Computed values

## HF* on Ir(211)
optB88-vdW//rev-vdW-DF2 results
remark: the same calculation in rev-vdW-DF2 missed its lab check
E_ads (negative if bound): -0.29 eV

## gas-phase dissociative ionization e⁻ + Ti(OtBu)2 → Ti(OtBu) + OtBu⁺ (rearranged) + 2 e⁻
r2SCAN-D4//ωB97X-D3(BJ) results
remark: not checked against measurements; a ground state's spin is unsure
reaction threshold energy from thermochemistry at 0 K: 11.14 eV

## a-GaZnO (Ga:Zn = 1:1), O atom (of a hydroxyl; neighbours Ga at 1.90 Å (which has 3 O), Zn at 1.96 Å (4 O); H at 1.008 Å; 1.01 Å from the defect) at interstitial H (charge -1; as a hydroxyl; nearest metals Ga at 2.2 Å, Ga at 2.4 Å, Zn at 2.4 Å, Zn at 2.6 Å and Zn at 2.7 Å)
HSE06 ΔSCF on r2SCAN geometries results
remark: a learned potential made the glass; metals trap two of the electrons, and in HSE06 such forms are almost never as stable as charge +1; includes a lasting rearrangement of the glass; without the cell's charged background, about 0.2 eV higher per unit of positive charge
O 1s BE shift vs. mean O BE of the defect-free film: 0.38 eV

## O at the Σ11 (113)[1-10] symmetric tilt grain boundary in bcc Mo, area per solute atom of 0.99 nm²
DFT (r2SCAN) results
remark: not checked against measurements
solute segregation energy at the fracture surface, lowest-energy site of both surfaces, relative to an interstitial site in bulk Mo (negative means attraction to the surface): -4.16 eV